N12-SX predicts that β-CoGa (+3% biaxial strain in (111), no Poisson relaxation) has a calculated band gap of 0.0 eV. GGA-PBEsol gives AlRuPdIn (F-43m) a formation energy of -0.4 eV/atom. r²SCAN gives ZnNi2Sb (Fm-3m) a lowest optical phonon at the zone centre (negative if imaginary) of 117.7 cm⁻¹. N12 gives Ir4SbAs3Se4 (R3) a volume of 18 Å³/atom. PET-OMat-S (machine-learned potential) gives KIrSe2 (R3m) an elastic constant C44 of 21.84 GPa, a Poisson's ratio (Hill average) of 0.264, a longitudinal speed of sound in a polycrystal of 3.716 km/s, a transverse speed of sound in a polycrystal of 2.105 km/s and an elastic Debye temperature of 242.8 K. PET-MAD-S 1.6 (machine-learned potential) gives YScCS (P-3m1) a volume of 17 Å³/atom. AM05 gives Nb2Co3Cu (R-3m) a density of states within about 0.2 eV of the Fermi level of 1.360 states/eV per atom. GGA-PBEsol predicts that SmIr2Sn2 (I4/mmm) has a volume of 21 Å³/atom. GGA-PBEsol gives CsKAuCl (R3m) a highest zone-centre vibration of the computed cell of 125.7 cm⁻¹. GGA-PBEsol predicts that AgTlI4 (I-4) (3 GPa) has a volume of 34 Å³/atom. HSE06 predicts that c-titanium disulfide (under biaxial strain of -0.75% in the (110) plane) has an energy relative to the unstrained cell of 1.260 meV/atom and a mean in-plane stress, positive in tension of -1.045 GPa. r2SCAN+SOC predicts that Ba2Ga3Si (P-6m2) has a calculated band gap of 0.0 eV.